InGaZnO<sub>4</sub> in a low-density amorphous state at 5.53 g/cm³, O atom (bonded to 1 In, 1 Ga and 1 Zn; 1.62 Å from the defect) at interstitial H (charge -1; as a hydroxyl; nearest metals Ga at 2.3 Å, Zn at 2.6 Å, In at 2.8 Å, In at 2.8 Å and Zn at 2.9 Å) by r2SCAN (remark: such values missed their lab check; a learned potential made the glass; it may ionize in a larger cell; metals trap two of the electrons, and in HSE06 such forms are almost never as stable as charge +1; includes a lasting rearrangement of the glass) => C_Q (e²qQ/h) of ¹⁷O -2.12 MHz, quadrupole asymmetry parameter η 0.88